Calculated properties

the TiAuAl(110) surface [I4mm, No. 107] (10.4 Å film) was studied in r2SCAN+rVV10, where its calculated E_gap equals 0.0 eV.
the PdCu3(10-10) surface [P63/mmc, No. 194] (9.0 Å film) was studied in DFT (r2SCAN), where its vacuum work function equals 4.9 eV.